Computed values

formula & space group & theory & result \\
\hline
NiSc5 & C2/m, no. 12 & PET-OMat-S (machine-learned potential) & formation energy per atom -0.13 eV per atom \\
Ni5Ru4 & I4/mmm, no. 139 & MACE-MPA-0 (machine-learned potential) & volume per atom 12.4 Å^3/atom \\